First-principles data

Task: estimate the r2SCAN+U result for KVS2O8 (#148) (temp. 600 K).
Answer: median group velocity of heat-carrying phonons along the direction of lowest thermal conductivity 1.5 km s⁻¹ and median lifetime of the phonons responsible for heat conduction along the hardest heat-flow direction 1.2 ps

Task: estimate the r2SCAN and r2SCAN+rVV10 result for magnesium indium selenide (MgIn2Se4) (#166).
Answer: static εr 10.3

Q: What does r2SCAN give for Ca5SrO6 (#12) (temp. 600 K)?
A: The κL along a in a single 100 nm grain is 3.3 W/(m·K), the intragranular κ_lat along the b axis (grain size 100 nm) is 3.0 W/(m·K) and the phonon thermal conductivity in the c direction inside one 100 nm grain is 3.4 W/(m·K).

Task: estimate the r2SCAN result for SnLa2SrO6 (#148) (temp. 300 K).
Answer: third- to second-order force ratio F3/F2 in percent at classical thermal displacements 16, percentage share of four-phonon interactions in the scattering of heat-conducting phonons 7 and percentage of lattice thermal conductivity from wave-like tunnelling 14